gaseous In(NCO)2, name: bis(isocyanato)indium | ωB97X-D3(BJ) | Hirshfeld charge on the In atom 0.69 e | Hirshfeld charge on each isocyanato ligand -0.35 e | Hirshfeld spin population on the In atom 0.71 | Hirshfeld spin population on each isocyanato ligand 0.15
gaseous InCl3(NHMe2)⁻, doublet, anion of: trichloro(dimethylamine)indium | ωB97X-D3(BJ) | Hirshfeld charge on the In atom 0.28 e | least positive Hirshfeld charge on one Cl atom -0.44 e | most positive Hirshfeld charge on one Cl atom -0.43 e | Hirshfeld charge on the dimethylamine ligand 0.03 e | Hirshfeld spin population on the In atom 0.60 | lowest Hirshfeld spin population on one Cl atom 0.11